{"formula": "CaTiF6 (calcium titanium fluoride)", "sg": "Fm-3m", "case": "(001)-plane biaxial strain: -1%", "xc": "DFT (LDA)", "calculated E_g^dir [eV]": 4.882}
{"formula": "ZnHgSSe", "sg": "P3m1", "case": "-3% biaxial strain in the (10-10) plane", "xc": "DFT (r2SCAN)", "energy relative to the unstrained structure [meV per atom]": 14.05, "mean in-plane stress (negative in compression) [GPa]": -2.915}
{"formula": "ordered Cs0.25K0.25Na0.5HgP", "sg": "I4mm", "xc": "M06-SX", "calculated E_g^dir [eV]": 0.402}
{"formula": "BaSbAs2", "sg": "C2/m", "case": "at 4 GPa", "xc": "hybrid DFT (HSE06)", "calculated band-gap energy [eV]": 0.0}
{"formula": "ordered Al0.25Ga0.75SnS", "sg": "Pm", "case": "under 4.5 GPa", "xc": "HSEsol", "remark": "doubtful: the cells may differ in a second way, such as a distortion that only some of them made, so their differences needn't come from the stated change", "electronic density of states near the Fermi level (within about 0.4 eV) [states/eV per atom]": 0.216}
{"formula": "MgB2GeO6", "sg": "R-3", "xc": "hybrid DFT (HSE06)", "average volume per atom [Å3/atom]": 9}
{"formula": "C6H6IP", "sg": "P2_1/m", "xc": "HSE06+D3", "calculated E_g^dir [eV]": 3.834}
{"formula": "ordered SnS1.5Se0.25Te0.25", "sg": "R3m", "case": "under +5.4% shear between [11-20] and [0001]", "xc": "hybrid DFT (HSE06)", "average nearest-neighbor distance ⟨d_NN⟩ [Å]": 2.590, "smallest first-neighbour distance of tin [Å]": 2.543, "largest Sn–ligand distance in the first coordination shell [Å]": 2.889}
{"formula": "C8H7BrO2", "sg": "P-1", "case": "under 8 GPa", "xc": "rVV10", "remark": "doubtful", "harmonic mean of the directional hole effective masses [m_0]": 1.840}
{"formula": "Mo-Fe compound Mo3Fe", "sg": "Pm-3n", "xc": "DFT (r2SCAN)", "calculated band-gap energy [eV]": 0.0}
{"formula": "GeSi7", "sg": "Cm", "case": "-0.8% biaxial strain in the (010) plane", "xc": "DFT (r2SCAN)", "harmonic mean of the directional hole effective masses [m_0]": 0.213, "energy relative to the unstrained structure [meV per atom]": 1.840, "mean in-plane stress (negative in compression) [GPa]": -1.777}
{"formula": "TaFeNi2", "sg": "Amm2", "xc": "EAM (force field)", "G_H [GPa]": 72.92, "Young's modulus (Voigt–Reuss–Hill average) [GPa]": 195.9, "Poisson's ratio (Hill)": 0.343, "polycrystalline longitudinal sound velocity [km s⁻¹]": 4.989, "isotropic aggregate V_S [km s⁻¹]": 2.440, "θ_D^el [K]": 356.4}
{"formula": "In3GaSe4", "sg": "R3m", "case": "+2% biaxial strain in the (0001) plane", "xc": "HSE06+D3", "calculated E_g^dir [eV]": 0.842, "energy relative to the unstrained structure [meV per atom]": 5.689, "mean in-plane stress (negative in compression) [GPa]": 1.670}
{"formula": "ordered Ga0.625Al0.375Se0.875S0.125", "sg": "P3m1", "case": "under 1.5 GPa", "xc": "mTASK", "electron effective mass [m_0]": 0.63}
{"formula": "Ru-Sn compound Ru7Sn3", "sg": "C2/m", "xc": "DFT (r2SCAN)", "E_f [eV per atom]": 0.2}
{"formula": "Au2AlAsSe4", "sg": "I-4", "xc": "PET-OMat-S (machine-learned potential)", "average volume per atom [Å3/atom]": 27}